MoSe$_2$ [P-6m2, #187], under 2 GPa pressure by vdW-DF-cx -> computed direct band gap 1.459 eV [experiment: MoSe2 (2H, P63/mmc) at ambient pressure: smallest direct gap = 1.6 eV]
CsK$_3$Cl$_8$F$_4$ [I4/mmm, #139] by HSE06 -> density 2.360 g/cc, nearest-neighbor distance averaged over all atoms 2.325 Å, lattice constant a 7.813 Å, c-axis length 14.06 Å, average of the 4 shortest interatomic distances from the Cs site 2.907 Å